Calculated properties

| compound | system | functional | remark | result |
|---|---|---|---|---|
| Hf–Al–Sc–O glass (13.8 at.% Hf, 12.3 at.% Al, 11.2 at.% Sc and 62.8 at.% O) | - | r2SCAN+rVV10 | a learned potential made the glass; this method failed its lab check; its conductivities tend to be low | Allen-Feldman thermal conductivity at 300 K 0.949 W/(m K); thermal diffusivity at 300 K 0.376 mm²/s |
| Zr–La–Ge–O glass (17.7 at.% Zr, 12 at.% La, 5.7 at.% Ge and 64.7 at.% O) | - | r2SCAN | a learned potential made the glass | static dielectric constant 21.311 |
| La2O3 glass | Li(i) | HSE06 | this method failed its lab check; a learned potential made the glass | standard deviation over sites of the transition level above valence band (+1/0) 0.20 eV |
| amorphous Sb60Se20Te20 | - | r2SCAN+rVV10 | a learned potential made the glass | density 5.842 g/cm³; Young's modulus 23.847 GPa; mean coordination 2.733; mean bond length 2.826 Å; formation energy -0.009 eV/atom |
| Al–Si–B–P–O glass (15.2 at.% Al, 9.8 at.% Si, 6.5 at.% B, 4.7 at.% P and 63.8 at.% O) | - | r2SCAN with HSE06's shift | a learned potential made the glass | calculated Tauc gap 6.824 eV; refractive index at 633 nm 1.518 |
| amorphous Si71B24P5 oxide | - | r2SCAN+rVV10 | a learned potential made the glass; the cells have voids | Cahill-Pohl minimum thermal conductivity at 300 K 0.94 W/(m K); Cahill-Pohl minimum thermal conductivity at high temperature 1.1 W/(m K); longitudinal speed of sound 5.17 km/s; transverse speed of sound 3.10 km/s |
| TiO2 glass | N(i) | HSE06 | this method failed its lab check; a learned potential made the glass | standard deviation over sites of the transition level above valence band (0/-3) 0.25 eV |
| Si4N2O5 glass | Ta(Si), mean over sites | HSE06 | this method missed its lab check in oxides; a learned potential made the glass; HSE06 spreads holes too much in silica | vertical level above valence band (charge +1 to 0) 4.32 eV; vertical level below conduction band (charge +1 to 0) 1.14 eV; vertical level above valence band (charge 0 to +1) 1.77 eV; vertical level below conduction band (charge 0 to +1) 3.68 eV; vertical level above valence band (charge -1 to 0) 1.21 eV; vertical level below conduction band (charge -1 to 0) 4.24 eV |
| Nb2O5 glass | - | HSE06 | a learned potential made the glass | calculated gap with tail states 4.31 eV |
| GeSbS glass (atomic ratio Ge:Sb:S = 27:38:35) | - | r2SCAN+rVV10 | a learned potential made the glass | density 4.682 g/cm³; Young's modulus 30.407 GPa; mean coordination 2.947; mean bond length 2.556 Å; formation energy -0.057 eV/atom |
| Si–Ti–Sr–O glass (22.7 at.% Si, 8.6 at.% Ti, 3.1 at.% Sr and 65.6 at.% O) | - | r2SCAN+rVV10 | a learned potential made the glass; this method failed its lab check; its conductivities tend to be low | Allen-Feldman thermal conductivity at 300 K 0.844 W/(m K); thermal diffusivity at 300 K 0.453 mm²/s |
| Si–Ca–Y–O glass (21.4 at.% Si, 12.2 at.% Ca, 4.6 at.% Y and 61.8 at.% O) | - | r2SCAN+rVV10 | a learned potential made the glass; this method failed its lab check; its conductivities tend to be low | Allen-Feldman thermal conductivity at 300 K 0.787 W/(m K); thermal diffusivity at 300 K 0.385 mm²/s |